Calculated properties

Task: estimate the r2SCAN+rVV10//rev-vdW-DF2 result for the reaction Mo(N(CH3)2)4* → Mo(N(CH3)2)3* + N(CH3)2* on Mo(110) precovered with 9.1 NH per nm² (1.75 nm² cell) (remark: the same calculation in rev-vdW-DF2 missed its lab check on clean surfaces' barriers; the barrier may be too high, as the path starts above the reactants' lowest state; the layer rearranges into a higher form than its reference, and a lower one may exist).
Answer: transition-state energy referenced to the vapor-phase reactant -1.16 eV and E_TS(covered) − E_TS(clean), both relative to the gas phase 3.19 eV